Q: What does r²SCAN give for HgO₂Pb (Pmma)?
A: The DOS within ~0.2 eV of EF is 0.200 states/eV per atom.

Q: What does GGA-PBEsol give for collapsed tetragonal CaFe2As2 (I4/mmm) (remark: without LO-TO splitting)?
A: The highest-frequency Γ mode without LO–TO splitting is 334 1/cm.

Task: estimate the GGA-PBE result for Hf2Pb3C3Sn2 (R3m).
Answer: mean atomic volume 22.3 Å³ per atom

Q: What does r²SCAN give for O₈Si₃Ti (P4̄m2) (+2% [001] uniaxial strain)?
A: The calculated smallest direct gap is 4.716 eV.

Q: What does GGA-PBE give for CNi₂S₂Te (P2₁) (ε_biax = +1% in the (001) plane, all other strains zero)?
A: The avg. NN distance rNN is 2.032 Å, the min. C–1NN distance is 1.706 Å and the distance from carbon to the furthest atom in its first coordination sphere is 2.103 Å.

Task: estimate the GW (G₀W₀@PBE) result for rutile magnesium difluoride (P4₂/mnm) (under biaxial strain of +1.6% in the (001) plane).
Answer: calculated energy gap 10.99 eV
When unstrained MgF2 (P42/mnm) is measured, the band gap is 12.0 eV.

Task: estimate the GGA-PBE result for Co2PdSi6 (I4/mmm).
Answer: DOS within ~0.2 eV of EF 0.283 states/eV per atom

Task: estimate the r²SCAN result for AgCuNi₄Sn₂ (R3m).
Answer: DOS within ~0.2 eV of EF 0.513 states/eV per atom

Q: What does GGA-PBEsol give for Mg₂SSe₃Zn₂ (P3m1) (under biaxial strain of -0.5% in the (0001) plane)?
A: The low-frequency dielectric constant is 8.4.

Task: estimate the r²SCAN result for NiPdSi₄Ti₂ (Pm) (+2.4% [001] uniaxial strain).
Answer: DOS within ~0.2 eV of EF 0.432 states/eV per atom

Task: estimate the GGA-PBEsol result for Ni2GeSi (P21/m).
Answer: DOS within ~0.2 eV of EF 0.276 states/eV per atom

Q: What does rVV10 give for Pb2Ge2Se3Te3 (Cm)?
A: The enthalpy of formation is -0.15 eV atom⁻¹.

Task: estimate the GGA-PBEsol result for Ba₂O₆SnTi (P4/mmm) (+1.5% [110] uniaxial strain) (remark: doubtful).
Answer: mh* (harmonic average over directions) 1.144 m_0

Task: estimate the PET-OMAD-S (machine-learned potential) result for AlInN₃Sc (P3m1).
Answer: C44 103.6 GPa, νH 0.260, polycrystalline longitudinal sound velocity 7.891 km/s, polycrystalline transverse sound velocity 4.495 km/s and Debye temperature (elastic) 676.0 K

Task: estimate the MACE-MPA-0+D3(BJ) (machine-learned potential) result for ordered SnS₁.₅Se₀.₅ (P3m1).
Answer: softest optical mode frequency at q = 0 (negative if unstable) 27.95 1/cm

Q: What does GGA-PBEsol give for CN₃Ti₄ (Pmmm)?
A: The enthalpy of formation is -1.72 eV atom⁻¹.

Q: What does GGA-PBEsol give for NbO₅V (Cm) (under biaxial strain of -0.8% in the (001) plane)?
A: The low-frequency dielectric constant is 29.8.

Q: What does GGA-PBEsol give for Co₃FeMnNi₃ (P4mm)?
A: The mean atomic volume is 10.5 Å³ per atom.

Q: What does MACE-MPA-0 (machine-learned potential) give for KLiTaNbO6 (R3) (remark: doubtful: the cell is unstable against strain in DFT)?
A: The C11 is 124.0 GPa, the C12 is -0.37 GPa, the C13 is 17.60 GPa, the C33 is 167.3 GPa and the C44 is -16.97 GPa.

Q: What does r²SCAN give for HfO₆Pb₂Ti (P4mm) (space group Cm before optimization)?
A: The total-energy difference E − E_P4mm is 0.00 meV per atom.

Q: What does MACE-MPA-0 (machine-learned potential) give for In₅Sn (R32)?
A: The softest optical mode frequency at q = 0 (negative if unstable) is 18.55 1/cm.

Task: estimate the DFT-LDA result for Re₄S₅SeTe₂ (P3m1) (remark: doubtful: it includes the strain energy of another functional's geometry).
Answer: enthalpy of formation -0.25 eV atom⁻¹

Q: What does DFT-LDA give for GeHfO₆Zn₂ (R3)?
A: The average electron effective mass is 0.31 m_0.

Task: estimate the PET-OMat-S (machine-learned potential) result for In3NPAs (P3m1) (+0.75% uniaxial strain along [0001]).
Answer: E_strain 0.443 meV per atom and uniaxial normal stress (compression negative) 0.776 GPa